Calculated properties

Task: estimate the scalar-relativistic r2SCAN result for an isolated neutral Cr–Ru atom pair (μ < 0 if Ru is δ−, lowest-energy electronic solution found).
Answer: dipole moment function μ(R) at R = 1.2 Å -1.00 D, dipole moment function μ(R) at R = 1.3 Å -1.07 D, dipole moment function μ(R) at R = 1.4 Å -0.78 D, dipole moment function μ(R) at R = 1.5 Å -0.62 D, dipole moment function μ(R) at R = 1.6 Å -0.53 D and dipole moment function μ(R) at R = 1.8 Å -0.57 D

Task: estimate the ωB97M-V without VV10//ωB97X-D3(BJ) result for gaseous CoH2F (name: fluorodihydridocobalt) (remark: a ground state's spin is unsure; a species has a lower, rearranged form).
Answer: dipole moment 3.54 D

Task: estimate the PBE0-D3(BJ) result for gaseous ZnI2.
Answer: electric dipole moment 0.00 D, HOMO level -7.86 eV, calculated ΔE_HOMO-LUMO 5.98 eV, ZPE 3.8 kJ/mol and standard molar entropy at 298 K 309 J/(mol K)

Q: What does PBE0-D3(BJ) give for gaseous Zn(iPr-amd)(C2H5) (iPr-amd: N,N'-diisopropylacetamidinate)?
A: The electric dipole moment is 2.68 D, the HOMO level is -5.72 eV, the calculated ΔE_HOMO-LUMO is 5.41 eV, the ZPE is 809.0 kJ/mol and the standard molar entropy at 298 K is 576 J/(mol K).

Task: estimate the PBE0-D3(BJ) result for gaseous SiF4(AsH3).
Answer: dipole moment 0.71 D, energy of the highest occupied molecular orbital -8.06 eV, calculated E_gap (HOMO-LUMO) 7.48 eV, zero-point vibrational energy 92.1 kJ/mol, standard molar entropy at 298 K 415 J/(mol K) and harmonic IR peak position of the most intense band 1027 1/cm

Task: estimate the scalar-relativistic r2SCAN result for an isolated neutral He–Ba atom pair (μ < 0 if Ba is δ−, lowest-energy electronic solution found).
Answer: dipole moment function μ(R) at R = 0.8 Å 1.14 D, dipole moment function μ(R) at R = 0.9 Å 1.85 D, dipole moment function μ(R) at R = 1 Å 2.29 D, dipole moment function μ(R) at R = 1.1 Å 2.46 D, dipole moment function μ(R) at R = 1.2 Å 2.88 D and dipole moment function μ(R) at R = 1.3 Å 2.50 D

Q: What does scalar-relativistic r2SCAN give for an isolated neutral Sr–Re atom pair (μ < 0 if Re is δ−, lowest-energy electronic solution found)?
A: The dipole moment function μ(R) at R = 2.4 Å is -5.99 D and the dipole moment function μ(R) at R = 2.6 Å is -6.35 D.

Task: estimate the PBE0-D3(BJ) result for gaseous ScCp2(NCO).
Answer: dipole moment 4.70 D, energy of the highest occupied molecular orbital -6.58 eV, calculated E_gap (HOMO-LUMO) 4.80 eV, zero-point vibrational energy 477.7 kJ/mol, standard molar entropy at 298 K 480 J/(mol K) and harmonic IR peak position of the most intense band 2325 1/cm

Q: What does PBE0-D3(BJ) give for gaseous AuMe(OH2)?
A: The dipole moment is 4.27 D, the energy of the highest occupied molecular orbital is -6.50 eV, the calculated E_gap (HOMO-LUMO) is 5.38 eV, the zero-point vibrational energy is 159.2 kJ/mol, the standard molar entropy at 298 K is 332 J/(mol K) and the harmonic IR peak position of the most intense band is 471 1/cm.

Q: What does scalar-relativistic r2SCAN give for an isolated pair of neutral Rh and I atoms (lowest electronic state found, positive if the I end is positive)?
A: The dipole moment function μ(R) at R = 0.8 Å is 2.88 D, the dipole moment function μ(R) at R = 0.9 Å is 3.23 D, the dipole moment function μ(R) at R = 1 Å is 2.09 D, the dipole moment function μ(R) at R = 1.1 Å is 0.23 D, the dipole moment function μ(R) at R = 1.2 Å is -0.17 D and the dipole moment function μ(R) at R = 1.3 Å is 0.07 D.

Q: What does scalar-relativistic r2SCAN give for an isolated pair of neutral Ni and Cu atoms (lowest electronic state found, positive if the Cu end is positive)?
A: The dipole moment function μ(R) at R = 0.6 Å is -0.40 D, the dipole moment function μ(R) at R = 0.7 Å is -0.73 D, the dipole moment function μ(R) at R = 0.8 Å is 0.04 D, the dipole moment function μ(R) at R = 0.9 Å is -0.79 D, the dipole moment function μ(R) at R = 1 Å is -0.97 D and the dipole moment function μ(R) at R = 1.1 Å is -0.45 D.

Task: estimate the rev-vdW-DF2 result for gaseous RhC16F6H20N4, the monomer of Rh2(C8H10F3N2)4 (C8H10F3N2 has SMILES CC(C)(C)c1cc(C(F)(F)F)[n-]n1) (from the crystal with space group I41/a, 2 formula units per primitive cell, an ordered model of a disordered crystal).
Answer: dipole moment 0.09 D

Q: What does ωB97M-V without VV10//ωB97X-D3(BJ) give for gaseous PH2(SMe) (name: (methanethiolato)phosphine)?
A: The dipole moment is 1.93 D.

Q: What does ωB97M-V without VV10//ωB97X-D3(BJ) give for gaseous Hf(EtCp)(NMe2)3 (name: tris(dimethylamido)(ethylcyclopentadienyl)hafnium)?
A: The dipole moment is 0.72 D.

Q: What does PBE0-D3(BJ) give for gaseous Ti(C5Me5)H3?
A: The dipole moment is 2.82 D, the energy of the highest occupied molecular orbital is -6.82 eV, the calculated E_gap (HOMO-LUMO) is 5.21 eV, the zero-point vibrational energy is 632.8 kJ/mol, the standard molar entropy at 298 K is 473 J/(mol K) and the harmonic IR peak position of the most intense band is 1661 1/cm.

Task: estimate the scalar-relativistic r2SCAN result for an isolated neutral S–Ni atom pair (μ < 0 if Ni is δ−, lowest-energy electronic solution found).
Answer: dipole moment function μ(R) at R = 1.1 Å 0.78 D, dipole moment function μ(R) at R = 1.2 Å 1.33 D, dipole moment function μ(R) at R = 1.3 Å 1.70 D, dipole moment function μ(R) at R = 1.4 Å 2.02 D, dipole moment function μ(R) at R = 1.5 Å 2.35 D and dipole moment function μ(R) at R = 1.6 Å 2.69 D